Computed values

Compound, Symmetry, Case, Method, Remark, CBM depth below vacuum [eV]
monoclinic Zn3SeTe2, "Cc, #9", "(0 1 0) surface plane, 18.8 Å film", HSE06 hybrid DFT, -, 3.5
orthorhombic Ba3GeO, "Pnma, #62", "(1 0 0) surface plane, 3.8 Å film", DFT (PBEsol), -, 2.1
orthorhombic SnGe2, "Imma, #74", "(1 1 0) surface plane, 6.0 Å film, hydrogen-capped", r2SCAN+rVV10, -, 3.0
monoclinic Ca2BiF, "P21/c, #14", "(1 0 0) surface plane, 8.8 Å film", r2SCAN+D3(BJ)-ATM, -, 1.9
orthorhombic palladium phosphide sulfide (PdPS), "Pbcn, #60", "two-dimensional structure, 1 layer", DFT-LDA, -, 4.8
trigonal ordered GaP0.5Sb0.5, "P3m1, #156", "(11-20) surface plane, 10.2 Å film", r2SCAN+rVV10, -, 3.9
monoclinic ordered W0.2Mo0.8Se2, "Cm, #8", "two-dimensional structure, 2 layers", rVV10, doubtful, 4.1
trigonal KPtO6I, "P312, #149", "(11-20) surface plane, 5.2 Å film", HSE06 hybrid DFT, -, 4.3
HfTeH2, R3m, "(11-20) surface, 5.3 Å film", DFT-LDA, -, 4.4
Sr2CdSb2, Cmc21, "(100) surface, 9.5 Å film", TASK, -, 1.9
double perovskite Sr2LuBiO6, -, "(0 1 0) surface plane, 11.9 Å film", r2SCAN meta-GGA, -, 4.5
orthorhombic Rb2MgClBr3, "Immm, #71", "(1 0 0) surface plane, 12.5 Å film", HSE06 hybrid DFT, -, 1.8
monoclinic AsP, "C2/m, #12", "two-dimensional structure, 3 layers", r2SCAN+D3(BJ), -, 4.3
tetragonal HgP2, "P43212, #96", "(0 0 1) surface plane, 9.8 Å film", r2SCAN meta-GGA, -, 3.4
monoclinic Hf3ZrSe6Te2, "Cm, #8", "two-dimensional structure, 2 layers", r2SCAN+D3(BJ), -, 5.0
monoclinic Hf3TiS3Se5, "Pm, #6", "two-dimensional structure, 2 layers", r2SCAN+D3(BJ), -, 5.4